## α-cristobalite SiO2(101) surface with 4.9 F atoms per nm², recoil ejection of Si from the surface, PKA: Si with 4 Si–O bonds to the surface, depth from topmost atom: 2.44 Å, direction: outward normal, cell: 1.63 nm², temperature: 0 K
r2SCAN molecular dynamics results
remark: not checked against measurements
estimated asymptotic outward kinetic energy of Si for an initial recoil energy of 32.23 eV: 1.88 eV